DFT results

With PBEsol, we obtain for tin-doped tetragonal-phase ZrO2 (P42/nmc), doping level 6.25% of cation sites (on a (111) polar-phase template at 0% epitaxial strain, in its own energetically favored orientation, one Zr30Sn2O64 quasirandom configuration) (remark: the same calculation in r2SCAN+rVV10 missed its lab check) a ΔE relative to the polar Pca2_1 film of 24.7 meV per formula unit.

With r2SCAN, we obtain for an O atom (bonded to 4 Zn; 2.87 Å from the defect) at interstitial H (charge -1; as H on metal; nearest metals Zn at 1.7 Å, Zn at 1.8 Å, Zn at 2.2 Å, Zn at 2.7 Å and Zn at 2.7 Å) in amorphous In-Zn oxide (In:Zn = 1:5) (remark: such values missed their lab check; a learned potential made the glass; usually not the lowest form at this charge) a nuclear quadrupole coupling constant C_Q of ¹⁷O of 2.30 MHz and an electric field gradient asymmetry parameter of 0.33.

With HSE06-D3(BJ)//r2SCAN+rVV10, we obtain for the ligand transfer F* + Ga(NMe2)3 → NMe2* + GaF(NMe2)2, which hands NMe2 to a top Zr atom (originally bonded to 6 F) on β-ZrF4(100) (1.54 nm² cell) (remark: not checked against measurements) an adsorption energy before reaction (negative if bound) of -1.79 eV, a ΔE (separated reactants → separated products) of -0.12 eV, a reaction energy before product desorption, relative to the separated reactants of -1.23 eV and a ΔE_des of the gaseous product of 1.10 eV.

With rev-vdW-DF2 on r2SCAN+rVV10 geometries, we obtain for the reaction Ge-Ge + CH3OH → Ge-OCH3 + H-Ge of one molecule with one Ge-Ge bond in amorphous GeSe (at one 2.47 Å bond picked as typical, with the attacked Ge bonded to 2 Se and 2 Ge, and the leaving Ge to 2 Se and 2 Ge at angles of 91°, 102° and 151° to the bond) (remark: the same calculation in r2SCAN+rVV10 missed its lab check on reaction energies; a learned potential made the glass; other bonds change too) a reaction energy relative to the gas-phase molecule and the pristine glass (negative = exothermic) of 1.64 eV.

Calculations on the reaction Si-Si + H2 → Si-H + H-Si of one molecule with one Si-Si bond in amorphous Si52N56H16 (a model of Si-rich SiN:H at 13 at.% H concentration) (single representative site, bond length 2.37 Å, nearest neighbors 1 H, 2 N and 1 Si for the attacked Si and 2 N and 2 Si for the leaving Si, whose other bonds lie at 105°, 115° and 124° to the breaking bond) with r2SCAN on r2SCAN+rVV10 geometries (remark: not checked against measurements; the glass is a bond-switching model) yield a pre-reactive complex energy relative to the separated reactants (free molecule and empty glass) of 1.78 eV.

Calculations on a B antisite on the N site neighboring O incorporated on the N sublattice in h-BN (space group P63/mmc) (at the measured lattice, charge 0, spin 1/2, about C1 symmetry, nucleus: N with 3 B at 1.44 to 1.45 Å, 3.27 Å from the atom with the most spin, the higher in isotropic coupling's size of 2 such) with HSE06 yield a p-projected spin magnetization within the atom's PAW sphere of 0.012 electrons.

Calculations on a Ga atom (with a share of the trapped electrons; neighbours O at 1.89, 1.90 and 2.06 Å; nearest metal Ga at 2.43 Å; 1.8 Å from the defect) at an O vacancy (charge 0; the missing O was bonded to 3 Ga; nearest metals Ga at 1.3 Å, Ga at 1.8 Å, Ga at 2.9 Å, Zn at 3.4 Å and Ga at 3.5 Å) in a-Ga-Zn-O (cation ratio Ga:Zn = 2:1) with r2SCAN (remark: a learned potential made the glass; includes a lasting rearrangement of the glass) yield a ns(defect) − ns(no defect) within the same atom's sphere of 0.12.

Calculations on the Mo interstitial in ordered Ga0.25Al0.75P (space group P-43m) (alloy with ordered site occupancies) with r2SCAN with HSE06 band edges (remark: a lower state may be missing; a further charge may be stable) yield a lowest stable defect charge state of 0.00 e.

With r2SCAN+rVV10//rev-vdW-DF2, we obtain for the reaction Ru(Me-amd)2(CO)2* → Ru(Me-amd)(CO)2* + Me-amd* on Ru(10-15) precovered with 5.9 NH per nm² (1.69 nm² cell, Me-amd: N,N'-dimethylacetamidinate) (remark: the same calculation in rev-vdW-DF2 missed its lab check on clean surfaces' barriers; the layer rearranges into a higher form than its reference, and a lower one may exist; the search may have missed a lower arrangement of the layer) an energy barrier for the surface reaction from the adsorbed initial state of 0.33 eV, a saddle-point energy with respect to the gaseous reactant of -3.27 eV and a coverage-induced shift of the transition-state energy from its clean-surface value, both relative to the gas phase of 3.05 eV.

With HSE06 ΔSCF on r2SCAN geometries, we obtain for an O atom (neighbours In at 2.07 Å (which has 5 O), In at 2.10 Å (5 O), In at 2.13 Å (5 O); 2.63 Å from the defect) at an O vacancy (charge 0; the missing O was bonded to 3 In and 1 Zn; nearest metals In at 1.6 Å, In at 2.1 Å, In at 2.4 Å, Zn at 2.7 Å and In at 3.7 Å) in a-In-Zn-O (cation ratio In:Zn = 2:1) (remark: not checked against measurements; a learned potential made the glass; it may ionize in a larger cell) a XPS chemical shift ΔEb of the O 1s level relative to its mean in the defect-free film of -0.20 eV.

With r2SCAN on HSE06 geometries, we obtain for Al incorporated on the Zr sublattice neighboring the F interstitial in monoclinic ZrO2 (space group P21/c) (charge -1, spin 1/2, about C1 symmetry, nucleus: O with 3 Zr at 2.06 to 2.15 Å, 2.49 Å from the atom with the most spin) (remark: this charge is never the stable one; in a test radical the isotropic part was over 25% off the all-electron value) a Fermi contact hyperfine coupling a_iso of ¹⁷O of -8.51 MHz and an axial component of the ¹⁷O hyperfine tensor, (A∥ − A_iso)/2 of -7.28 MHz.

With r2SCAN+rVV10, we obtain for the reaction F(g) → F(surface) on initially unpassivated cubic TaN(100) with fluorine adsorbed to an areal density of 5.2 atoms/nm² (0.77 nm² surface cell) (remark: not checked against measurements; r2SCAN+rVV10's magnetism here may be an artefact; the starting surface has a lower form) an average reaction energy from zero to this coverage of -5.74 eV.